formula & space group & functional & mean Bader basin volume (V) [Å³] & mean Bader basin volume (Mo) [Å³] & mean Bader basin volume (Fe) [Å³] \\
\hline
FeMo$_{2}$V$_{3}$ & P4/mmm, no. 123 & DFT-r2SCAN & 10.8 & 17.7 & 15.2 \\